Formula	Symmetry	Case	Functional	Remark	Result	lab value
amorphous multicomponent oxide with In, Ga and Zn cations in a mole ratio of 2:3:1	-	Ga atom (bonded to 5 O; 3.50 Å from the defect) (the higher in coupling of 2 such) at an O vacancy (charge 0; the missing O was bonded to 1 In and 2 Ga; nearest metals Ga at 1.5 Å, Ga at 1.5 Å, In at 2.3 Å, Ga at 2.7 Å and Ga at 3.5 Å)	r²SCAN	such values missed their lab check; a learned potential made the glass	quadrupole coupling C_Q of ⁷¹Ga -11.2 MHz; field-gradient asymmetry η 0.64	-
amorphous SiO2 with 4.1 Si-CH3 per nm²	-	etch step (*O)2Si(CH3)2 + HF(g) + H2O(g) → (*O)2SiF(CH3) + CH4(g) + H2O(g) (HF replacing CH3, with H2O as the proton's relay), at the Si that starts bonded to O at 1.64, O at 1.65, C at 1.84 and C at 1.85 Å, whose 1.85 Å bond breaks, 1.45 nm² cell	transition-state theory on HSE06-D3(BJ)//r²SCAN+rVV10 with a ωB97M-V cluster correction	r2SCAN+rVV10 missed its lab check on barriers; may include the release of crowding strain; one patch of a glass that a learned potential made; one site of one small amorphous model	log10 of the rate constant of crossing the barrier in s⁻¹ (from the adsorbed state, 25 °C) -25.2; log10 of the rate constant of crossing the barrier in s⁻¹ (from the adsorbed state, 250 °C) -9.9; log10 of the rate constant of crossing the barrier in s⁻¹ (from the adsorbed state, 600 °C) -1.9	-
amorphous InGaZnO4 of low density (5.24 g/cm³)	-	-	r²SCAN	a learned potential made the glass	mean coordination number of O 3.33	-
wurtzite ZnO with Mg on 50% of the cation sites	-	(0001) film at -2% biaxial strain, one quasi-random Zn24Mg24O48 cell, uniform polarization reversal through the layered hexagonal structure	r²SCAN+rVV10	this method missed its lab check; real films switch at far lower fields	intrinsic coercive field from the path's steepest slope (forward) 32.8 MV/cm; intrinsic coercive field from the path's steepest slope (backward) 32.8 MV/cm	-
polar orthorhombic (Pca21) Hf0.5Zr0.5O2 with Gd on 6.25% of the cation sites, Sc on 6.25% of the cation sites and compensating vacancies on 3.12% of the O sites	-	stress-free, one quasi-random Hf14Zr14Gd2Sc2O62 cell	r²SCAN	not checked against measurements; the polar phase is strongly distorted	mean optical permittivity 4.77	-
breakdown of Al(CH3)2F already adsorbed on Al/Ni-terminated NiAl(110) into Al(CH3)F* and CH3*	-	-	rev-vdW-DF2	this method puts whole depositions too far uphill	reaction energy (each species adsorbed separately) 0.06 eV	-
SiCl4 adsorbed on hydroxylated wurtzite ZnO(0001), with 5.6 bridging OH per nm²	-	coverage 0.92 per nm², intact	r²SCAN+rVV10	not checked against measurements; the slab has an unscreened polarization field; at best metastable, as a reacted form is lower in r2SCAN+rVV10; a bond of the surface opens	adsorption energy (negative if bound) -1.85 eV	-
Ruddlesden-Popper Ba3Hf2O7	-	stress-free, space group I4/mmm, the ideal Ruddlesden-Popper cell's axes a ≤ b	r²SCAN+rVV10	this method missed its lab check	soft-mode frequency along a 113 cm-1; soft-mode frequency along b 113 cm-1; soft-mode frequency along c 131 cm-1; soft-mode share of the ionic permittivity along a 0.18; soft-mode share of the ionic permittivity along b 0.18; soft-mode share of the ionic permittivity along c 0.23	-
Ir_4 on clean TaC(100)	-	best structure from the search, no reaction with the substrate	RPBE	the same calculation in r2SCAN+rVV10 missed its lab check	binding energy per atom against isolated adatoms (positive if bound) 0.62 eV; energy to detach one atom as an isolated adatom 0.73 eV; energy per atom relative to the bulk metal 0.92 eV; binding energy per atom against free atoms (positive if bound) 5.61 eV; energy to split into adsorbed clusters of 2 and 2 atoms 0.78 eV	-
OH-terminated amorphous HfO2 (6.7 OH nm⁻²)	-	surface O atom (bonded to 3 Hf; 3.9 Å below the adsorbate-free surface's top heavy atom) beside intact adsorbed AlMe3, surface concentration Γ = 0.84 nm⁻²	r²SCAN on r²SCAN+rVV10 geometries	one small patch, and a learned potential made the glass; a bond of the surface opens	Bader charge of O (ground state) -1.28 e; Bader charge of O (with the core hole, counting its charge) -0.78 e	-
CH3O-covered Si-terminated ZrSi2(021) (c < a < b setting)	-	supercell area of 0.92 nm²	rev-vdW-DF2	the surface itself rearranges; at best metastable in rev-vdW-DF2; may be far too high, as forms that rebuild the surface were set aside	work function (12.0 per nm²) 2.47 eV; mean Bader charge per adsorbate (12.0 per nm²) -0.83 e; work function (13.1 per nm²) 2.13 eV; mean Bader charge per adsorbate (13.1 per nm²) -0.83 e	-
substrate-free ZrO2 film with a thickness of 8 cation layers, cut parallel to the (011) plane of the polar Pca21 crystal	-	top and bottom surfaces each with 1 adsorbed HF per 38 Å² cell, polar direction c	r²SCAN+rVV10	not checked against measurements; it may have no barrier to the lower form; only metastable	spacing between cation layers 1 and 2 (counted from the polarization's positive face) 1.484 Å; spacing between cation layers 2 and 3 (counted from the polarization's positive face) 1.978 Å; spacing between cation layers 3 and 4 (counted from the polarization's positive face) 1.734 Å; spacing between cation layers 4 and 5 (counted from the polarization's positive face) 1.897 Å; spacing between cation layers 5 and 6 (counted from the polarization's positive face) 1.698 Å; spacing between cation layers 6 and 7 (counted from the polarization's positive face) 1.937 Å	-
gas-phase TS connecting the reactants HfCl4 and cyclo[OSiH2OSiH2] with the product Hf(OSiH2OSiH2Cl)Cl3	-	singlet path; second reactant: a molecular model of a siloxane ring of two Si; surface modeled: silica	ωB97X-D3(BJ)	-	Si-Cl distance (forming bond) 2.28 Å; Si-Cl Mayer bond order (forming bond) 0.71	-
one Co atom on free-standing monolayer h-BN with a six-atom hole (one ring)	-	initial adsorption site, periodic layer of 66 atoms per supercell	r²SCAN+rVV10	-	highest filled level relative to the vacuum (on the atom's side) -5.09 eV; lowest empty level relative to the vacuum (on the atom's side) -3.74 eV	-
the reaction SiI3CH3* → CH3* + SiI3* on Si-terminated TaSi2(10-12)	-	-	r²SCAN+rVV10//rev-vdW-DF2	not checked against measurements	reaction energy (each species adsorbed separately) -0.91 eV	-
ZB InP	-	Ge substituting for P, charge-state-specific ground-state geometry	DD-r²SCAN	-	transition level above valence band (0/-1) 0.29 eV; pressure coefficient of the transition level's height above the valence band (0/-1) -4 meV/GPa; pressure coefficient of the transition level's depth below the conduction band (0/-1) 92 meV/GPa	InP (zincblende, F-43m): defect level above the valence band = 210 meV (for Ge, deep acceptor)
the C54 TiSi2(001) / 2.6 O atoms per nm² / bcc Mo(110) junction	-	listed from the bottom up, matched at 4:11 surface cells, strained by up to 2%, each crystal's close-packed rows turned from the last one's by 13°, with a the shortest axis and c the longest	r²SCAN + Landauer transport	this method missed its lab check on sharp joins of pure metals; an idealized interface	specific resistance 2.15 fΩ m²; mean electron reflection probability (incident from the lower TiSi2) 46.6 %; mean electron reflection probability (incident from the upper Mo) 75.3 %; Landauer conductance per area 0.2841 ×10¹⁵ S/m²	-
hexagonal SrAlGe	P-6m2	at the r2SCAN equilibrium geometry	r²SCAN + spin-orbit coupling + Boltzmann transport with a constant mean free path	not checked against measurements; the lattice has imaginary phonons at 295 K in one or more functionals	transverse orbital magnetoresistance Δρ/ρ (averaged over three axes, with field times mean free path at 100 T nm) 0.49 %; transverse orbital magnetoresistance Δρ/ρ (averaged over three axes, with field times mean free path at 1000 T nm) 23 %; longitudinal orbital magnetoresistance Δρ/ρ (averaged over three axes, with field times mean free path at 100 T nm) 0.25 %; longitudinal orbital magnetoresistance Δρ/ρ (averaged over three axes, with field times mean free path at 1000 T nm) 12 %	-
solution-phase reaction HF + [Sn(OH)6]²⁻ → H2O + [SnF(OH)5]²⁻ (solvent: water)	-	-	LC-ωPBE-D3(BJ)/SMD//B3LYP-D4 with no outer waters	not checked against measurements, and ωB97M-V/SMD's mean absolute error on binding constants is 8.1 log units	log10 of the equilibrium constant at 25 °C 11.7	-
gas-phase reaction CH3NCCH2 → CH2CN + CH3	-	-	PBE0-D3(BJ)	-	reaction enthalpy at 298 K 228.5 kJ/mol; reaction entropy at 298 K and 1 bar 154 J/(mol K)	-
gaseous Ti(NH2)(NMe2)	-	name: amido(dimethylamido)titanium	CCSD(T)//ωB97X-D3(BJ)	not checked against measurements; a structure keeps a stray imaginary mode; spin-contaminated	adiabatic electron affinity 0.46 eV	-
an adlayer of BH on Ru(0001)	-	1.02 nm² cell	rev-vdW-DF2	-	work function (15.7 per nm²) 5.91 eV; mean Bader charge per adsorbate (15.7 per nm²) 0.13 e; work function (16.7 per nm²) 5.77 eV; mean Bader charge per adsorbate (16.7 per nm²) 0.11 e; work function (17.7 per nm²) 5.68 eV; mean Bader charge per adsorbate (17.7 per nm²) 0.10 e	-
Ir(EtCp)(cod) adsorbed on Ir(111) precovered with 3.7 NH per nm²	-	1.61 nm² cell, cod: 1,5-cyclooctadiene	r²SCAN+rVV10//rev-vdW-DF2	the same calculation in rev-vdW-DF2 missed its lab check on clean surfaces; the search may have missed a lower arrangement of the layer; it binds differently on the clean surface	change in adsorption energy from the clean surface (positive if weaker) 0.26 eV	-
amorphous SiO2 film with TiN(001) top and bottom electrodes and 1.7 × 10¹⁴ cm⁻² of extra oxygen	-	Si atom (bonded to 3 O at 1.59 to 1.74 Å and 1 Si at 2.36 Å; 1.4 Å from the defect's centre; 2.9 Å into the amorphous SiO2 from the electrode's outer plane) at an O vacancy (3.8 Å into the amorphous SiO2 from the electrode's outer plane) in a stack	LAK ΔSCF on r²SCAN geometries	atoms' shifts narrowly missed their lab check; one small model of the interface; the oxide's binding energies are probably too high	core-level Si 2p binding energy (from the Fermi level, calibrated to one measured line) 102.62 eV	-